According to hybrid DFT (HSE06), Ca on Hf's site next to interstitial Li in monoclinic HfO2 (P21/c) (charge 0, spin 1/2, about C1 symmetry, nucleus: Hf with 7 O at 2.07 to 2.17 Å, 2.07 Å from the atom with the most spin) (remark: this charge is never the stable one) has a site spin magnetisation (Voronoi-cell integration) of -0.019 electrons, a net s-electron spin within the atom's projector augmented-wave sphere of -0.001 electrons, a spin-up minus spin-down p occupation in the atom's PAW sphere of -0.001 electrons and an integrated d spin density inside the atomic PAW sphere of -0.019 electrons. According to hybrid DFT (HSE06), Be on Si's site next to F on C's site in 4H-SiC (P63mc) (4H polytype, charge 0, spin 1/2, on the hexagonal site of Si and the quasi-cubic site of C, about C1 symmetry, nucleus: Si with 4 C at 1.84 to 1.91 Å, 3.12 Å from the atom with the most spin) (remark: this charge is never the stable one) has a site spin magnetisation (Voronoi-cell integration) of 0.016 electrons, a net s-electron spin within the atom's projector augmented-wave sphere of 0.008 electrons, a spin-up minus spin-down p occupation in the atom's PAW sphere of 0.003 electrons and an integrated d spin density inside the atomic PAW sphere of 0.001 electrons.